DFT results

* CaZrV2O8 [I-4m2]: HSE06 calculated minimum direct band gap 4.071 eV
* orthorhombic strontium copper cobalt fluoride (SrCuCo2F8) [Cmmm], (010) face, film thickness 7.2 Å: MVS maximum spin magnetic moment on a single atom 2.921 μB
* CuAl<sub>8</sub> [I4/mmm], (110) surface, 11.9 Å film: r²SCAN D(E) averaged from about 0.2 eV below to about 0.2 eV above E<sub>F</sub> 0.364 states/eV per atom
* ZrTe, Cl substituting for Te in a sheet, 1 in 18: r²SCAN (remark: doubtful) vacuum work function 3.65 eV
* Sr2Au2Sb [C2/m], neutral Sb vacancy, 30-atom cell, from the pure elements: HSE06 (remark: doubtful: it includes the strain energy of another functional's geometry) ΔE<sub>f</sub> 2.06 eV
* Pb<sub>4</sub>STe<sub>3</sub> [C2/m], (100) surface, 14.5 Å film: r²SCAN surface energy σ 0.38 J/m²
* RbSb [P212121], (100) surface, 10.8 Å film: r²SCAN calculated bandgap energy 0.16 eV; vs expt.: bulk RbSb (P212121): band gap = 0.88 eV
* Ti<sub>4</sub>NiZn [P4/mmm], (110) surface, 4.2 Å film: r²SCAN+rVV10 D(E) averaged from about 0.2 eV below to about 0.2 eV above E<sub>F</sub> 1.255 states/eV per atom
* In<sub>3</sub>Al<sub>2</sub>P<sub>4</sub>As [C2], (100) surface, 13.6 Å film: HSE06 ionisation energy 4.84 eV
* CoPt4Pd [P4/mmm], (110) surface, 3.8 Å film: PBEsol+DMFT largest long-lived d-shell local moment in the paramagnetic state 1.870 μB, largest instantaneous d-shell moment m<sub>inst</sub> 2.003 μB
* CsAgTeS<sub>3</sub> [P2<sub>1</sub>/c], Mg-for-Ag substitution, 1 in 4: PBEsol (remark: doubtful) cell spin magnetic moment 1 μB
* Cs<sub>2</sub>Pt<sub>3</sub>S<sub>4</sub> [Fmmm], neutral antisite Pt on the S sublattice, 36-atom cell, from the pure elements: optB88-vdW (remark: doubtful: it includes the strain energy of another functional's geometry) ΔE<sub>f</sub> 2.89 eV